Simulation summary

When the Si-H bond of Si(OSiH3)3-H, a model cluster for native silicon oxide, oxidized by aqueous Br2 (oxidation by a one-step mechanism, 1 mol dm⁻³ etchant, 3 explicit water molecules added) is calculated with LC-ωPBE-D3(BJ)/SMD//B3LYP-D4 (remark: this method missed its lab check), the Gibbs free energy of the reactant complex relative to the separated reactants at 25 °C is 31.4 kJ mol⁻¹, the Gibbs energy of the transition state relative to the separated reactants (Si-O forms, H-Br forms, Si-H breaks and Br-Br breaks, 25 °C) is 65.1 kJ/mol and the ΔG of the product complex vs. separated reactants (25 °C) is -233.4 kJ mol⁻¹. When the aqueous cleavage of the Ge-Ge bond of GeH3-GeH3 (a cluster model of germanium) by HF with H3O⁺ (explicit solvation by 3 extra waters, 1 molar etchant in preassociated form, direct channel, not via an adduct) is calculated with ωB97M-V/C-PCM//B3LYP-D4 (remark: this method missed its lab check), the Gibbs free energy of the reactant complex relative to the separated reactants at 25 °C is 49.8 kJ mol⁻¹ and the ΔG of the product complex vs. separated reactants (25 °C) is 29.9 kJ mol⁻¹. We ran LC-ωPBE-D3(BJ)/SMD//B3LYP-D4 on acid hydrolysis of the Ta–O bond in the Ta2O5 cluster model TaO(OH)2-OTaO(OH)2 by aqueous H3O⁺ (microsolvated by 2 additional H2O, c(etchant) = 1 mol/L, bond hydrolysis) (remark: this method missed its lab check; includes the metal's uptake of water; the metal may hold too few waters; forms with a further bridge, which can be much lower, were left out) and found that its Gibbs free energy of the reactant complex relative to the separated reactants at 25 °C is -85.8 kJ mol⁻¹. When the reaction of the F⁻ anion with the silicon nitride model compound Si(NH2)3-NH2 to break the Si–N bond under aqueous conditions (with 6 extra explicit water molecules and 1 M etchant, via an associative route) is calculated with ωB97M-V/C-PCM//B3LYP-D4 (remark: this method missed its lab check), the Gibbs free energy of the reactant complex relative to the separated reactants at 25 °C is 27.9 kJ mol⁻¹, the ΔG‡(TS1) vs. separated reactants (Si–F formation, 25 °C) is 60.2 kJ mol⁻¹, the relative free energy ΔG of the adduct IM1 at 25 °C (separated reactants taken as zero) is 47.3 kJ mol⁻¹, the relative Gibbs energy of TS2 (hydrogen transfer, 25 °C, separated reactants as zero) is 44.0 kJ mol⁻¹, the Gibbs free energy change from the separated reactants to the second intermediate, an adduct, at 25 °C is 23.3 kJ mol⁻¹ and the free energy of the third transition state (Si-N bond breaking) with respect to the isolated reactants at 25 °C is 45.5 kJ mol⁻¹. We ran ωB97M-V/C-PCM//B3LYP-D4 on acid hydrolysis of the Si–N bond in the silicon nitride cluster model SiF3-NHSiH3 by H3O⁺ in aqueous solution (with 4 extra explicit water molecules and 1 M etchant, via an associative route) (remark: this method missed its lab check; probably too high, as the hydronium must stay beside the bond) and found that its Gibbs free energy of the reactant complex relative to the separated reactants at 25 °C is 36.2 kJ mol⁻¹, its ΔG‡(TS1) vs. separated reactants (Si–O formation, 25 °C) is 58.7 kJ mol⁻¹, its relative free energy ΔG of the adduct IM1 at 25 °C (separated reactants taken as zero) is 52.5 kJ mol⁻¹, its ΔG‡ of TS2 (2 H transfers) measured from the separated reactants at 25 °C is 47.5 kJ mol⁻¹, its Gibbs free energy change from the separated reactants to the second intermediate, an adduct, at 25 °C is 5.9 kJ mol⁻¹ and its ΔG of the product complex vs. separated reactants (25 °C) is -36.0 kJ mol⁻¹. We ran PBE0-D3(BJ)/SMD//B3LYP-D4 on the oxidation of the SiGe model compound SiH(GeH3)2–H at the Si–H bond with ClO⁻ in aqueous solution (with 3 extra water molecules treated explicitly, 1 mol L⁻¹ etchant, oxidation via a multistep mechanism) (remark: this method missed its lab check) and found that its Gibbs free energy of the reactant complex relative to the separated reactants at 25 °C is 32.3 kJ mol⁻¹, its ΔG‡(TS1) vs. separated reactants (Si–O formation, 25 °C) is 49.6 kJ mol⁻¹, its ΔG of the adduct intermediate with respect to the separate reactants at 25 °C is 42.1 kJ mol⁻¹, its Gibbs energy of TS II relative to the separated reactants, H–O bond formation, Si–H bond cleavage and O–Cl bond cleavage, 25 °C is 78.1 kJ mol⁻¹ and its ΔG of the product complex vs. separated reactants (25 °C) is -362.3 kJ mol⁻¹. We ran r2SCAN-D4/SMD//B3LYP-D4 on the aqueous cleavage of the Si-N bond of SiF3-N(CH3)2 (a cluster model of SiCN) by OH⁻ (3 further explicit waters, etchant at 1 mol/L, associative path) (remark: this method missed its lab check) and found that its Gibbs free energy of the reactant complex relative to the separated reactants at 25 °C is 32.0 kJ mol⁻¹, its ΔG‡(TS1) vs. separated reactants (Si–O formation + H transfer, 25 °C) is 40.7 kJ mol⁻¹, its relative free energy ΔG of the adduct IM1 at 25 °C (separated reactants taken as zero) is -51.3 kJ mol⁻¹, its relative Gibbs energy of TS2 (hydrogen transfer, 25 °C, separated reactants as zero) is -49.3 kJ mol⁻¹, its Gibbs free energy change from the separated reactants to the second intermediate, an adduct, at 25 °C is -64.4 kJ mol⁻¹ and its Gibbs free energy change at 25 °C from the separated reactants to the third transition state (2 H transfers) is -62.5 kJ mol⁻¹. When the aqueous cleavage of the Si-O bond of Si(CH3)F2-OSiH3 (a cluster model of a low-k organosilicate) by OH⁻ (3 further explicit waters, etchant at 1 mol/L, associative path) is calculated with LC-ωPBE-D3(BJ)/SMD//B3LYP-D4 (remark: this method missed its lab check), the Gibbs free energy of the reactant complex relative to the separated reactants at 25 °C is 38.8 kJ mol⁻¹, the ΔG‡(TS1) vs. separated reactants (Si–O formation + H transfer, 25 °C) is 44.6 kJ mol⁻¹, the ΔG of the adduct intermediate with respect to the separate reactants at 25 °C is -24.9 kJ mol⁻¹, the Gibbs free energy of TS2 (Si–O bond cleavage) relative to the separated reactants at 25 °C is 28.9 kJ mol⁻¹ and the ΔG of the product complex vs. separated reactants (25 °C) is -10.4 kJ mol⁻¹. We ran r2SCAN-D4/SMD//B3LYP-D4 on the oxalic-acid wet-etch step cleaving the In-O bond of In(OH)2(H2O)-OIn(OH)2(H2O), a cluster representing In2O3, in water (3 added explicit waters, c(etchant) = 1 mol/L, via initial addition of the new group to the metal) (remark: this method missed its lab check; includes the metal's uptake of water; the metal may hold too few waters; forms with a further bridge, which can be much lower, were left out) and found that its Gibbs free energy of the reactant complex relative to the separated reactants at 25 °C is -121.6 kJ mol⁻¹, its ΔG‡(TS1) vs. separated reactants (In–O formation, 25 °C) is -98.4 kJ mol⁻¹ and its ΔG‡(TS2) with respect to the separated reactants for In–O bond formation at 25 °C is -113.2 kJ mol⁻¹. We ran LC-ωPBE-D3(BJ)/SMD//B3LYP-D4 on the reaction of SiF3–N(CH3)SiH3 (model compound for SiCN) with HF and the H3O⁺ ion that cleaves the Si–N linkage in water (explicit solvation by 3 extra waters, 1 molar etchant in preassociated form, associative channel) (remark: this method missed its lab check) and found that its Gibbs free energy of the reactant complex relative to the separated reactants at 25 °C is 33.2 kJ mol⁻¹, its ΔG‡(TS1) vs. separated reactants (Si–F formation + H transfer, 25 °C) is 53.7 kJ mol⁻¹, its relative free energy ΔG of the adduct IM1 at 25 °C (separated reactants taken as zero) is 34.9 kJ mol⁻¹, its Gibbs free energy change from the separated reactants to the second intermediate, an adduct, at 25 °C is -27.7 kJ mol⁻¹ and its ΔG of the product complex vs. separated reactants (25 °C) is -77.1 kJ mol⁻¹. We ran PBE0-D3(BJ)/SMD//B3LYP-D4 on Hf–O bond cleavage in Hf(OH)3-OHf(OH)3 (a cluster model of HfO2) by OH⁻ in aqueous solution (microsolvated by 6 additional H2O, c(etchant) = 1 mol/L, bond hydrolysis) (remark: this method missed its lab check; includes the metal's uptake of water; the metal may hold too few waters; forms with a further bridge, which can be much lower, were left out) and found that its Gibbs free energy of the reactant complex relative to the separated reactants at 25 °C is -125.5 kJ mol⁻¹, its Gibbs energy of the activated complex for hafnium–oxygen bond rupture minus that of the isolated reactants at 25 °C is -75.3 kJ mol⁻¹ and its ΔG of the product complex vs. separated reactants (25 °C) is -107.1 kJ mol⁻¹. When Si–Ge bond cleavage in SiH(GeH3)(SiH3)-GeH3 (a cluster model of SiGe) by OH⁻ in aqueous solution (with 3 extra explicit water molecules and 1 M etchant, via an associative route) is calculated with PBE0-D3(BJ)/SMD//B3LYP-D4 (remark: this method missed its lab check), the Gibbs free energy of the reactant complex relative to the separated reactants at 25 °C is 28.5 kJ mol⁻¹, the ΔG‡(TS1) vs. separated reactants (Si–O formation, 25 °C) is 56.6 kJ mol⁻¹, the relative free energy ΔG of the adduct IM1 at 25 °C (separated reactants taken as zero) is 32.2 kJ mol⁻¹, the G_rel of intermediate 2 after bond scission and attachment of a new group to the center (25 °C, reference: separated reactants) is 33.2 kJ mol⁻¹, the relative Gibbs energy of the third transition state (hydrogen transfer, 25 °C, separated reactants = 0) is 37.0 kJ mol⁻¹ and the ΔG of the product complex vs. separated reactants (25 °C) is -25.9 kJ mol⁻¹. When the Si–Si cleavage step in silicon wet etching by aqueous HF2⁻ with NH4⁺ (cluster model SiH2(OH)-SiH3) (explicit solvation by 3 extra waters, 1 molar etchant in preassociated form, associative channel) is calculated with ωB97M-V/C-PCM//B3LYP-D4 (remark: this method missed its lab check), the Gibbs free energy of the reactant complex relative to the separated reactants at 25 °C is 25.6 kJ mol⁻¹, the relative free energy ΔG of the adduct IM1 at 25 °C (separated reactants taken as zero) is 18.4 kJ mol⁻¹, the ΔG‡(TS2) with respect to the separated reactants for Si–F bond formation at 25 °C is 64.6 kJ mol⁻¹, the Gibbs free energy change from the separated reactants to the second intermediate, an adduct, at 25 °C is 44.7 kJ mol⁻¹, the Gibbs energy of the third transition state relative to the separated reactants, Si-Si breaks, 25 °C is 71.8 kJ mol⁻¹ and the G(Int3) − G(separated reactants) at 25 °C (Int3: bond cleaved, new group on the centre) is 44.7 kJ mol⁻¹. We ran PBE0-D3(BJ)/SMD//B3LYP-D4 on Si-H cleavage by HF2⁻(aq) in Si(SiH3)3-H (cluster model for Si) (etchant 1 mol dm⁻³, 1 additional explicit solvent water, associative mechanism) (remark: this method missed its lab check; with so few waters the separated reactants lie too high, so the etchant seems too reactive) and found that its Gibbs free energy of the reactant complex relative to the separated reactants at 25 °C is 36.3 kJ mol⁻¹, its ΔG‡(TS1) vs. separated reactants (Si–F formation, 25 °C) is 73.8 kJ mol⁻¹, its ΔG of the adduct intermediate with respect to the separate reactants at 25 °C is 68.2 kJ mol⁻¹ and its ΔG of the product complex vs. separated reactants (25 °C) is -11.9 kJ mol⁻¹. We ran ωB97M-V/SMD//B3LYP-D4 on the aqueous cleavage of the Si-O bond of SiF3-OHf(OH)3 (a cluster model of a silicate of Hf) by water (helped by H3PO4) (3 further explicit waters, etchant at 1 mol/L, associative path) (remark: this method missed its lab check; includes the metal's uptake of water; the metal may hold too few waters; forms with a further bridge, which can be much lower, were left out) and found that its Gibbs free energy of the reactant complex relative to the separated reactants at 25 °C is -51.5 kJ mol⁻¹, its free energy of TS1 with respect to the isolated reactants at 25 °C (Si–O formation with 2 H transfers) is -37.5 kJ mol⁻¹, its relative free energy ΔG of the adduct IM1 at 25 °C (separated reactants taken as zero) is -59.8 kJ mol⁻¹, its Gibbs free energy change from the separated reactants to the second intermediate, an adduct, at 25 °C is -37.5 kJ mol⁻¹, its free-energy change at 25 °C on going from the isolated reactants to the third transition state (formation of the Si-O bond) is -24.0 kJ mol⁻¹ and its Gibbs free energy change for forming the third intermediate (adduct) from the isolated reactants at 25 °C is -44.6 kJ mol⁻¹. We ran LC-ωPBE-D3(BJ)/SMD//B3LYP-D4 on peroxyacetic acid/HF oxidation of the Si-Si bond in the silicon cluster model SiH2(OH)-SiH3, in water (3 extra waters included explicitly, relative to the preassociated etchant at 1 M, multistep oxidation path) (remark: this method missed its lab check) and found that its Gibbs free energy of the reactant complex relative to the separated reactants at 25 °C is 21.9 kJ mol⁻¹, its ΔG‡(TS1) vs. separated reactants (Si–O formation + H transfer, 25 °C) is 70.4 kJ mol⁻¹, its ΔG of the adduct intermediate with respect to the separate reactants at 25 °C is 70.2 kJ mol⁻¹, its free energy of the second transition state (formation of the Si-O bond, cleavage of the Si-Si and O-O bonds and 3 hydrogen transfers) with respect to the isolated reactants at 25 °C is 98.9 kJ mol⁻¹ and its ΔG of the product complex vs. separated reactants (25 °C) is -515.7 kJ mol⁻¹. We ran ωB97M-V/SMD//B3LYP-D4 on the aqueous cleavage of the Ge-Ge bond of GeH2-Ge on an edge of a ten-atom cage cut from germanium and capped with H, as on a (100) face (a cluster model of germanium) by water (3 further explicit waters, in pure water, direct path with no adduct) (remark: this method missed its lab check) and found that its Gibbs free energy of the reactant complex relative to the separated reactants at 25 °C is 16.5 kJ mol⁻¹, its ΔG_rel of the first intermediate vs. separated reactants, bond broken and new group bonded to the center, 25 °C is 153.1 kJ mol⁻¹, its G_rel of intermediate 2 after bond scission and attachment of a new group to the center (25 °C, reference: separated reactants) is 145.4 kJ mol⁻¹, its relative Gibbs energy of the third transition state (hydrogen transfer, 25 °C, separated reactants = 0) is 149.4 kJ mol⁻¹ and its ΔG of the product complex vs. separated reactants (25 °C) is 51.0 kJ mol⁻¹. We ran PBE0-D3(BJ)/SMD//B3LYP-D4 on aqueous-phase W–N bond scission by F⁻ in the model cluster WO2(OH)-NHWO2OH for the oxidised surface of tungsten nitride (3 added explicit waters, c(etchant) = 1 mol/L, via initial addition of the new group to the metal) (remark: this method missed its lab check; includes the metal's uptake of water; the metal may hold too few waters; forms with a further bridge, which can be much lower, were left out) and found that its Gibbs free energy of the reactant complex relative to the separated reactants at 25 °C is -45.2 kJ mol⁻¹, its ΔG‡(TS1) vs. separated reactants (W–F formation + H transfer, 25 °C) is -29.4 kJ mol⁻¹, its free energy at 25 °C of the intermediate with the bond unbroken and a new non-aqua ligand on the metal centre, relative to the isolated reactants is -68.4 kJ mol⁻¹, its Gibbs free energy of TS2 (W–N bond cleavage) relative to the separated reactants at 25 °C is -56.6 kJ mol⁻¹ and its ΔG of the product complex vs. separated reactants (25 °C) is -106.3 kJ mol⁻¹. When the aqueous cleavage of the Si-Ge bond of Si(GeH3)3-GeH3 (a cluster model of SiGe) by F⁻ with NH4⁺ (3 further explicit waters, etchant at 1 mol/L, its parts already together, associative path) is calculated with PBE0-D3(BJ)/SMD//B3LYP-D4 (remark: this method missed its lab check), the Gibbs free energy of the reactant complex relative to the separated reactants at 25 °C is 24.7 kJ mol⁻¹, the ΔG‡(TS1) vs. separated reactants (Si–F formation, 25 °C) is 82.7 kJ mol⁻¹, the relative free energy ΔG of the adduct IM1 at 25 °C (separated reactants taken as zero) is 69.6 kJ mol⁻¹, the Gibbs free energy of TS2 (Si–Ge bond cleavage) relative to the separated reactants at 25 °C is 104.5 kJ mol⁻¹, the G_rel of intermediate 2 after bond scission and attachment of a new group to the center (25 °C, reference: separated reactants) is 96.2 kJ mol⁻¹ and the Gibbs free energy change at 25 °C from the separated reactants to the third transition state (2 H transfers) is 130.3 kJ mol⁻¹. When the aqueous cleavage of the Si-O bond of SiF-O at a bridgehead of the cage Si(OSiH2O)3SiH (a cluster model of SiO2) by H3PO4 (with 3 extra explicit water molecules and 1 M etchant, via an associative route) is calculated with PBE0-D3(BJ)/SMD//B3LYP-D4 (remark: this method missed its lab check), the Gibbs free energy of the reactant complex relative to the separated reactants at 25 °C is 32.8 kJ mol⁻¹, the ΔG‡(TS1) vs. separated reactants (Si–O formation, 25 °C) is 61.3 kJ mol⁻¹, the ΔG of the adduct intermediate with respect to the separate reactants at 25 °C is 46.7 kJ mol⁻¹, the G(TS2) − G(separated reactants) for Si–O bond breaking with H transfer at 25 °C is 57.5 kJ mol⁻¹ and the ΔG of the product complex vs. separated reactants (25 °C) is 8.6 kJ mol⁻¹. When Si–O bond cleavage in Si(OSiH3)(OH)2-OSiH3 (a cluster model of SiO2) by H3PO4 in aqueous solution (with 2 extra explicit water molecules and 1 M etchant, via an associative route) is calculated with r2SCAN-D4/SMD//B3LYP-D4 (remark: this method missed its lab check), the Gibbs free energy of the reactant complex relative to the separated reactants at 25 °C is 15.0 kJ mol⁻¹, the ΔG‡(TS1) vs. separated reactants (Si–O formation, 25 °C) is 40.5 kJ mol⁻¹, the relative free energy ΔG of the adduct IM1 at 25 °C (separated reactants taken as zero) is 33.8 kJ mol⁻¹, the relative Gibbs energy of TS2 (hydrogen transfer, 25 °C, separated reactants as zero) is 60.3 kJ mol⁻¹, the Gibbs free energy change from the separated reactants to the second intermediate, an adduct, at 25 °C is 59.1 kJ mol⁻¹ and the ΔG of the product complex vs. separated reactants (25 °C) is 16.4 kJ mol⁻¹. We ran PBE0-D3(BJ)/SMD//B3LYP-D4 on peroxyacetic acid/HF oxidation of the Si-Si bond in the silicon cluster model Si(SiH3)2F-SiH3, in water (3 extra waters included explicitly, relative to the preassociated etchant at 1 M, multistep oxidation path) (remark: this method missed its lab check) and found that its Gibbs free energy of the reactant complex relative to the separated reactants at 25 °C is 23.1 kJ mol⁻¹, its ΔG of the adduct intermediate with respect to the separate reactants at 25 °C is 44.0 kJ mol⁻¹, its free energy of the second transition state (formation of the Si-O bond, cleavage of the Si-Si and O-O bonds and 3 hydrogen transfers) with respect to the isolated reactants at 25 °C is 70.0 kJ mol⁻¹ and its ΔG of the product complex vs. separated reactants (25 °C) is -475.6 kJ mol⁻¹. When B–O bond scission by H3PO4(aq) in the B(OH)2-OSi(OH)3 cluster model of borosilicate glass (with 6 extra explicit water molecules and 1 M etchant, via an associative route) is calculated with LC-ωPBE-D3(BJ)/SMD//B3LYP-D4 (remark: this method missed its lab check), the Gibbs free energy of the reactant complex relative to the separated reactants at 25 °C is 11.1 kJ mol⁻¹, the ΔG‡(TS1) vs. separated reactants (B–O formation + H transfer, 25 °C) is 43.3 kJ mol⁻¹, the ΔG of the adduct intermediate with respect to the separate reactants at 25 °C is 27.6 kJ mol⁻¹, the G(TS2) − G(separated reactants) for B–O bond breaking with H transfer at 25 °C is 58.7 kJ mol⁻¹ and the ΔG of the product complex vs. separated reactants (25 °C) is 40.7 kJ mol⁻¹. When water-induced Cd–Se bond scission in aqueous Cd(OH)(H2O)2-SeH (a molecular model of CdSe) (hydrolytic cleavage in neat water with 3 additional explicit waters) is calculated with ωB97M-V/SMD//B3LYP-D4 (remark: this method missed its lab check; includes the metal's uptake of water; the metal may hold too few waters), the Gibbs free energy of the reactant complex relative to the separated reactants at 25 °C is -5.3 kJ mol⁻¹, the Gibbs energy of the activated complex for cadmium–selenium bond rupture minus that of the isolated reactants at 25 °C is 49.8 kJ mol⁻¹ and the ΔG of the product complex vs. separated reactants (25 °C) is 40.1 kJ mol⁻¹. When Si–Si hydrolysis of SiH2F-SiH3 (silicon cluster model, aqueous, H3PO4-assisted) (with 3 extra explicit water molecules and 1 M etchant, via an associative route) is calculated with r2SCAN-D4/SMD//B3LYP-D4 (remark: this method missed its lab check), the Gibbs free energy of the reactant complex relative to the separated reactants at 25 °C is 26.6 kJ mol⁻¹, the ΔG‡(TS1) vs. separated reactants (Si–O formation + H transfer, 25 °C) is 86.6 kJ mol⁻¹, the relative free energy ΔG of the adduct IM1 at 25 °C (separated reactants taken as zero) is 56.3 kJ mol⁻¹, the G_rel of intermediate 2 after bond scission and attachment of a new group to the center (25 °C, reference: separated reactants) is 82.1 kJ mol⁻¹ and the ΔG of the product complex vs. separated reactants (25 °C) is -82.1 kJ mol⁻¹. We ran ωB97M-V/C-PCM//B3LYP-D4 on F⁻-mediated splitting of Si(OH)F2-OSiH3 (SiO2 model cluster) at its Si–O bond under aqueous conditions (with 4 extra explicit water molecules and 1 M etchant, via an associative route) (remark: this method missed its lab check) and found that its Gibbs free energy of the reactant complex relative to the separated reactants at 25 °C is 7.1 kJ mol⁻¹, its relative free energy ΔG of the adduct IM1 at 25 °C (separated reactants taken as zero) is -21.3 kJ mol⁻¹, its ΔG‡(TS2) with respect to the separated reactants for Si–O bond formation at 25 °C is 5.3 kJ mol⁻¹, its Gibbs free energy change from the separated reactants to the second intermediate, an adduct, at 25 °C is 3.8 kJ mol⁻¹, its Gibbs free energy change at 25 °C from the separated reactants to the third transition state (2 H transfers) is 41.6 kJ mol⁻¹ and its Gibbs free energy change for forming the third intermediate (adduct) from the isolated reactants at 25 °C is 42.1 kJ mol⁻¹. When the aqueous cleavage of the Si-Si bond of SiF3-SiH2PH2 (a cluster model of phosphorus-doped silicon) by HF (3 further explicit waters, etchant at 1 mol/L, associative path) is calculated with DLPNO-CCSD(T)/CBS//B3LYP-D4 plus ωB97M-V/SMD solvation (remark: this method missed its lab check), the Gibbs free energy of the reactant complex relative to the separated reactants at 25 °C is 34.0 kJ mol⁻¹, the Gibbs energy of the first transition state relative to the separated reactants (Si-F forms, Si-O forms and H transfer, 25 °C) is 63.6 kJ/mol, the ΔG of the adduct intermediate with respect to the separate reactants at 25 °C is 49.5 kJ mol⁻¹, the G(TS2) − G(separated reactants) for Si–Si cleavage with H transfer at 25 °C is 119.8 kJ mol⁻¹ and the ΔG of the product complex vs. separated reactants (25 °C) is -91.9 kJ mol⁻¹. When acid hydrolysis of the W–O bond in the WO3 cluster model WO2(OH)-OWO2OH by aqueous H3O⁺ (etchant 1 mol dm⁻³, 1 additional explicit solvent water, hydrolytic cleavage) is calculated with PBE0-D3(BJ)/SMD//B3LYP-D4 (remark: this method missed its lab check; includes the metal's uptake of water; the metal may hold too few waters; with so few waters the separated reactants lie too high, so the etchant seems too reactive; forms with a further bridge, which can be much lower, were left out), the Gibbs free energy of the reactant complex relative to the separated reactants at 25 °C is 13.0 kJ mol⁻¹ and the ΔG of the product complex vs. separated reactants (25 °C) is 35.3 kJ mol⁻¹. When the aqueous cleavage of the Si-Ge bond of SiH2-Ge on an edge of a ten-atom cage cut from silicon and capped with H, as on a (100) face, with Si elsewhere (a cluster model of SiGe) by OH⁻ (microsolvated by 3 additional H2O, c(etchant) = 1 mol/L, direct path without an adduct) is calculated with ωB97M-V/SMD//B3LYP-D4 (remark: this method missed its lab check), the Gibbs free energy of the reactant complex relative to the separated reactants at 25 °C is 31.1 kJ mol⁻¹, the ΔG‡(TS1) from separated reactants for Si–O formation, Si–Ge cleavage and H transfer at 25 °C is 52.2 kJ mol⁻¹, the free energy at 25 °C of the bond-cleaved intermediate with a new group on the centre, relative to the isolated reactants is -4.1 kJ mol⁻¹, the relative Gibbs energy of TS2 (hydrogen transfer, 25 °C, separated reactants as zero) is 21.8 kJ mol⁻¹ and the ΔG of the product complex vs. separated reactants (25 °C) is -34.6 kJ mol⁻¹. We ran r2SCAN-D4/SMD//B3LYP-D4 on the cleavage of the Si–O bond of Si(OH)3-OH by F⁻ in water (with 4 extra explicit water molecules and 1 M etchant, via an associative route) (remark: this method missed its lab check) and found that its Gibbs free energy of the reactant complex relative to the separated reactants at 25 °C is -3.9 kJ mol⁻¹, its ΔG‡(TS1) vs. separated reactants (Si–F formation, 25 °C) is 29.8 kJ mol⁻¹, its ΔG of the adduct intermediate with respect to the separate reactants at 25 °C is 19.9 kJ mol⁻¹, its G(TS2) − G(separated reactants) for Si–O bond breaking with H transfer at 25 °C is 57.0 kJ mol⁻¹ and its ΔG of the product complex vs. separated reactants (25 °C) is 12.3 kJ mol⁻¹. When the splitting of SnF3-OSn(OH)3 (SnO2 model cluster) at the Sn–O bond by H2O2 (its O–O bond remaining unbroken) under aqueous conditions (3 added explicit waters, c(etchant) = 1 mol/L, via initial addition of the new group to the metal) is calculated with PBE0-D3(BJ)/SMD//B3LYP-D4 (remark: this method missed its lab check; includes the metal's uptake of water; the metal may hold too few waters; forms with a further bridge, which can be much lower, were left out), the Gibbs free energy of the reactant complex relative to the separated reactants at 25 °C is -126.6 kJ mol⁻¹, the ΔG‡(TS1) vs. separated reactants (Sn–O formation, 25 °C) is -81.6 kJ mol⁻¹, the Gibbs energy change at 25 °C from the separated reactants to the first intermediate (bond uncleaved, metal bearing a new group other than water) is -104.8 kJ mol⁻¹, the ΔG‡ of TS2 (2 H transfers) measured from the separated reactants at 25 °C is -84.4 kJ mol⁻¹, the Gibbs free energy of the second intermediate (bond intact, new non-water ligand on the metal) relative to the separated reactants at 25 °C is -128.7 kJ mol⁻¹ and the free energy of the third transition state (Sn-O bond breaking) with respect to the isolated reactants at 25 °C is -80.0 kJ mol⁻¹. We ran ωB97M-V/SMD//B3LYP-D4 on Si–N bond cleavage in SiF3-NHBH2 (a cluster model of SiBN) by H3PO4 in aqueous solution (with 3 extra explicit water molecules and 1 M etchant, via an associative route) (remark: this method missed its lab check) and found that its Gibbs free energy of the reactant complex relative to the separated reactants at 25 °C is 26.3 kJ mol⁻¹, its ΔG‡(TS1) vs. separated reactants (Si–O formation, 25 °C) is 30.2 kJ mol⁻¹, its relative free energy ΔG of the adduct IM1 at 25 °C (separated reactants taken as zero) is 10.1 kJ mol⁻¹, its relative Gibbs energy of TS2 (hydrogen transfer, 25 °C, separated reactants as zero) is 62.0 kJ mol⁻¹, its Gibbs free energy change from the separated reactants to the second intermediate, an adduct, at 25 °C is 31.8 kJ mol⁻¹ and its ΔG of the product complex vs. separated reactants (25 °C) is -20.6 kJ mol⁻¹.